First-principles data

DFT (r2SCAN) run on WRe2N (P3m1) finished: density = 18.93 g/cm^3, cohesive energy = 7.11 eV/atom, density of states at the Fermi level = 0.401 per eV per atom
DFT (r2SCAN) run on ZrBr2 (P63/mmc) finished: density = 5.31 g/cm^3, E_compound − E_competing phases = -36 meV per atom, cohesive energy = 4.29 eV/atom; vs expt.: ZrBr2 (phase not stated): density 5 g/cm³